Simulation summary

Formula, Space group, System, Theory, Remark, Result
Pt3TaMg2, "P4/mmm, no. 123", "substitutional Zn on the Mg site (Zn_Mg), site fraction 1/8", r²SCAN, -, DOS within ~0.4 eV of EF 0.395 states/eV per atom
AlGaIn4Sb6, "C2, no. 5", -, TM, -, DOS within ~0.4 eV of EF 0.405 states/eV per atom
Pd2ZrSb, "P63/mmc, no. 194", "substitutional Si on the Sb site (Si_Sb), site fraction 1/8", GGA-PBEsol, -, DOS within ~0.4 eV of EF 0.534 states/eV per atom
NiTi3, "Pm-3n, no. 223", "substitutional Co on the Ni site (Co_Ni), site fraction 1/8", HSE, -, DOS within ~0.4 eV of EF 0.864 states/eV per atom
RuZr6Te2, "P31m, no. 157", -, HISS, -, DOS within ~0.4 eV of EF 0.511 states/eV per atom
La2Ni3Zn5, P-4m2, "neutral Ni interstitial, 30-atom cell", AM05, -, DOS within ~0.4 eV of EF 0.659 states/eV per atom
Hf3Si2, "P4/mbm, no. 127", -, r2SCAN-L, -, DOS within ~0.4 eV of EF 0.647 states/eV per atom
NbNi2, Fd-3m, "Au substituting for Ni, 1 in 16", HSE, -, DOS within ~0.4 eV of EF 0.671 states/eV per atom; spin polarization near EF -1.01 %; total magnetic moment per cell 15.7 Bohr magnetons; maximum spin magnetic moment on a single atom 0.757 Bohr magnetons
CoScBN, "P4/nmm, no. 129", -, r²SCAN, -, DOS within ~0.4 eV of EF 0.335 states/eV per atom
Zn3PtLa4, "P4/mmm, no. 123", "neutral La-on-Zn antisite defect (La_Zn) (14-fold site), supercell size: 32 atoms", HSE03, -, DOS within ~0.4 eV of EF 0.755 states/eV per atom
Bi6Y5La, "C2/m, no. 12", "substitutional Te on the Bi site (Te_Bi) (site 2 of 2), site fraction 1/18", r2SCAN+D3(BJ)-ATM, doubtful, DOS within ~0.4 eV of EF 0.164 states/eV per atom
Co2VGe, "I4/mmm, no. 139", -, GGA-PBEsol, -, DOS within ~0.4 eV of EF 1.110 states/eV per atom; spin polarization near EF 10.84 %; Voigt–Reuss–Hill shear modulus 62.49 GPa; Young's modulus (Voigt–Reuss–Hill average) 171.4 GPa; elastic tensor component C11 355.8 GPa; elastic tensor component C12 98.90 GPa
MoV, "Fd-3m, no. 227", -, WC, -, DOS within ~0.4 eV of EF 0.878 states/eV per atom
InGa3N2Sb2, R3m, -, optPBE-vdW, -, DOS within ~0.4 eV of EF 0.202 states/eV per atom
YZrGe, I4/mmm, "As substituting for Ge, 1 in 10", WC, -, DOS within ~0.4 eV of EF 1.018 states/eV per atom
Pd4MgCa2Sb3, "P-4m2, no. 115", -, optB88-vdW, -, DOS within ~0.4 eV of EF 0.482 states/eV per atom
TiZrHf2Si8, "C222, no. 21", "neutral Zr-on-Hf antisite defect (Zr_Hf), supercell size: 24 atoms", r²SCAN, -, DOS within ~0.4 eV of EF 0.321 states/eV per atom
WRh3, P63/mmc, "In substituting for W, 1 in 6", GGA-PBEsol, "doubtful: the average over energy may be far from the value at the Fermi level itself, and can even change the other way", DOS within ~0.4 eV of EF 0.708 states/eV per atom
Mo5Nb4, "P-3m1, no. 164", -, SCAN+rVV10, -, DOS within ~0.4 eV of EF 0.543 states/eV per atom
VMg2O4, "Fd-3m, no. 227", "substitutional Ga on the vanadium site (Ga_V), site fraction 1/4", GGA-PBEsol, -, DOS within ~0.4 eV of EF 0.277 states/eV per atom; spin polarization near EF 92.99 %; total magnetic moment per cell 2 Bohr magnetons; maximum spin magnetic moment on a single atom 0.625 Bohr magnetons
B3N2As, "P3m1, no. 156", "neutral native N interstitial (N_i), supercell size: 48 atoms", GGA-PBEsol, -, DOS within ~0.4 eV of EF 0.087 states/eV per atom
Au9Ag2Sn, P4/mmm, "neutral Sn-on-Au antisite (site 3 of 4), 24-atom cell", HSE, -, DOS within ~0.4 eV of EF 0.254 states/eV per atom
Ta3CN2, "P-6m2, no. 187", "substitutional O on the C site (O_C), site fraction 1/8", GGA-PBEsol, -, DOS within ~0.4 eV of EF 0.334 states/eV per atom
MgTiIrRh, F-43m, -, HSE, -, DOS within ~0.4 eV of EF 0.108 states/eV per atom
SnGe5, "Pmm2, no. 25", "substitutional P on the Ge site (P_Ge) (site 4 of 7), site fraction 1/20", HSE, -, DOS within ~0.4 eV of EF 0.145 states/eV per atom
In4CuAg, "Cccm, no. 66", "neutral native Cu interstitial (Cu_i), supercell size: 36 atoms", GGA-PBEsol, -, DOS within ~0.4 eV of EF 0.341 states/eV per atom
alpha-tin monoxide, -, "substitutional Pb on the Sn site (Pb_Sn), site fraction 1/16", OFR2, -, DOS within ~0.4 eV of EF 0.046 states/eV per atom
Ag8Ni, "I4/mmm, no. 139", -, r²SCAN, -, DOS within ~0.4 eV of EF 0.379 states/eV per atom
Ga2V3HfN2, "P3m1, no. 156", "neutral vanadium-on-Hf antisite defect, supercell size: 32 atoms", DFT-LDA, -, DOS within ~0.4 eV of EF 0.715 states/eV per atom
Ni7Nb, "P-6m2, no. 187", "neutral Ni-site vacancy (V_Ni) (site 1 of 3), supercell size: 24 atoms", HSE, "doubtful: the average over energy may be far from the value at the Fermi level itself, and can even change the other way", DOS within ~0.4 eV of EF 0.781 states/eV per atom
Al2Co8NbTi, "P3m1, no. 156", "neutral Ti-on-Al antisite defect (Ti_Al) (next to 3 Al, 12 Co and 1 Ti), supercell size: 36 atoms", GGA-PBEsol, -, DOS within ~0.4 eV of EF 1.259 states/eV per atom; spin polarization near EF -14.16 %; total magnetic moment per cell 10.58 Bohr magnetons; maximum spin magnetic moment on a single atom 0.794 Bohr magnetons
FeIrCaGe2, "I-4m2, no. 119", "substitutional Ba on the Ca site (Ba_Ca), site fraction 1/5", r²SCAN, -, DOS within ~0.4 eV of EF 0.559 states/eV per atom; spin polarization near EF -11.74 %; total magnetic moment per cell 13.4 Bohr magnetons; maximum spin magnetic moment on a single atom 2.821 Bohr magnetons